{"compound": "As1 Mg2 Rh3", "space_group": "R-3m", "method": "r²SCAN", "n(Rh 4d) per atom summed over filled states": 8.5, "rhodium 4d band centre (filled states only, Fermi level at zero) [eV]": -2.38, "n(As 4s) per atom summed over filled states": 1.6, "arsenic 4s band centre (filled states only, Fermi level at zero) [eV]": -12.40, "n(As 4p) per atom summed over filled states": 3.6, "arsenic 4p band centre (filled states only, Fermi level at zero) [eV]": -4.98}
{"compound": "Ag1 Co1 Ir1 O6", "space_group": "P-31c", "method": "r²SCAN+U", "n(Ag 4d) per atom summed over filled states": 9.4, "silver 4d band centre (filled states only, Fermi level at zero) [eV]": -3.15, "n(Co 3d) per atom summed over filled states": 7.1, "cobalt 3d band centre (filled states only, Fermi level at zero) [eV]": -2.76, "n(Ir 5d) per atom summed over filled states": 6.0, "iridium 5d band centre (filled states only, Fermi level at zero) [eV]": -5.40}
{"compound": "S4 Sb2 Yb1", "space_group": "Pnma", "method": "r²SCAN", "n(S 3p) per atom summed over filled states": 4.6, "sulfur 3p band centre (filled states only, Fermi level at zero) [eV]": -3.06}
{"compound": "Ga1 Rh1 Ru1 Sn1", "space_group": "F-43m", "method": "r²SCAN", "n(Ga 4p) per atom summed over filled states": 2.0, "gallium 4p band centre (filled states only, Fermi level at zero) [eV]": -4.83, "n(Sn 5s) per atom summed over filled states": 1.1, "tin 5s band centre (filled states only, Fermi level at zero) [eV]": -9.20, "n(Sn 5p) per atom summed over filled states": 2.4, "tin 5p band centre (filled states only, Fermi level at zero) [eV]": -5.04}
{"compound": "La5IrS4", "space_group": "I4/m", "method": "r²SCAN+rVV10", "n(S 3p) per atom summed over filled states": 4.5, "sulfur 3p band centre (filled states only, Fermi level at zero) [eV]": -4.33}
{"compound": "C3 In3 Ti4 Y2", "space_group": "C2/c", "method": "r²SCAN", "n(C 2p) per atom summed over filled states": 3.4, "carbon 2p band centre (filled states only, Fermi level at zero) [eV]": -3.00}
{"compound": "Ru1 Sc6 Zn5", "space_group": "Cmmm", "method": "r²SCAN", "n(Sc 3d) per atom summed over filled states": 2.1, "scandium 3d band centre (filled states only, Fermi level at zero) [eV]": -1.66, "n(Ru 4d) per atom summed over filled states": 7.6, "ruthenium 4d band centre (filled states only, Fermi level at zero) [eV]": -2.11, "n(Zn 3d) per atom summed over filled states": 9.9, "zinc 3d band centre (filled states only, Fermi level at zero) [eV]": -7.24}
{"compound": "La4CeN5", "space_group": "I4", "method": "r²SCAN", "n(Ce 4f) per atom summed over filled states": 0.9, "cerium 4f band centre (filled states only, Fermi level at zero) [eV]": -1.71, "n(N 2p) per atom summed over filled states": 3.9, "nitrogen 2p band centre (filled states only, Fermi level at zero) [eV]": -2.44}